DFT results

1. MnCoPtNi intermetallic (Imma): GGA-PBEsol lattice constant a 5.215 Å, lattice constant b 7.262 Å, density 12.57 g/cm³, longest distance from Pt to its first shell of neighbours 2.608 Å
2. TiMoN₂ (titanium molybdenum nitride) (P3m1), -1.2% (0001) biaxial strain: GGA-PBE lattice constant a 2.854 Å, lattice constant c 22.17 Å, density 7.297 g/cm³, mean distance to the nearest neighbour 2.144 Å, shortest distance from Mo to its first shell of neighbours 2.175 Å, longest distance from Mo to its first shell of neighbours 2.190 Å
3. Ba₅Co₂SbO₁₀ (P1): PBE+U lattice constant a 5.650 Å, lattice constant b 5.650 Å, lattice constant c 10.47 Å
4. Rb₄MgNi₃F₁₂ (rubidium magnesium nickel fluoride) (Cmmm): PBE+U lattice constant a 8.253 Å, lattice constant b 16.51 Å, lattice constant c 4.132 Å
5. Mn₂FeCo intermetallic (Pmmm): LDA lattice constant a 2.696 Å, lattice constant b 3.901 Å, lattice constant c 3.953 Å, density 8.975 g/cm³, mean distance to the nearest neighbour 2.371 Å
6. La₁₁Co₄Ge₆ (lanthanum cobalt germanide) (C2/m): GGA-PBE lattice constant a 18.73 Å, lattice constant b 4.338 Å, lattice constant c 14.18 Å, β of the conventional cell 105.9 °
7. AlBN₂ (P-6m2): PBE+D3(BJ) lattice constant a 2.871 Å, density 2.237 g/cm³, mean distance to the nearest neighbour 1.657 Å
8. TaVN₂ (tantalum vanadium nitride) (P-6m2), at a pressure of 3 GPa: r²SCAN lattice constant a 2.849 Å, lattice constant c 5.511 Å, density 11.14 g/cm³, mean distance to the nearest neighbour 2.121 Å, shortest distance from N to its first shell of neighbours 2.096 Å, longest distance from N to its first shell of neighbours 2.196 Å